[r²SCAN] Sr2PtCuIn4 [Amm2]: volume = 24.6 Å³/atom
[r2SCAN+rVV10] C13H10ClI2N [C2/c, monoclinic]: volume = 12.5 Å³/atom
[r²SCAN] Ba2MgZn4Si3 [P-4m2]: volume = 21.4 Å³/atom
[r²SCAN] Sr4GeP [P4/mmm]: volume = 34.4 Å³/atom
[r²SCAN] YPd2Ga4 [Pnma, orthorhombic]: volume = 17.3 Å³/atom
[r²SCAN] YSc2Ga9 [P4/mmm, tetragonal]: volume = 17.6 Å³/atom
[r2SCAN+rVV10] CaLa2YTe4 [P2/m, monoclinic]: volume = 31.9 Å³/atom
[r²SCAN] Ca4Al3Si [Pmm2, orthorhombic]: volume = 27.3 Å³/atom
[r²SCAN] TiCuGa [Imma, orthorhombic]: volume = 14.2 Å³/atom
[r2SCAN+rVV10] La4Ir2I3 [P-3m1, trigonal]: volume = 33.1 Å³/atom
[r2SCAN+rVV10] K4Cu3Br10 [I4/mmm]: volume = 27.3 Å³/atom
[r²SCAN] Y3PdAu2 [P4/mmm, tetragonal]: volume = 22.5 Å³/atom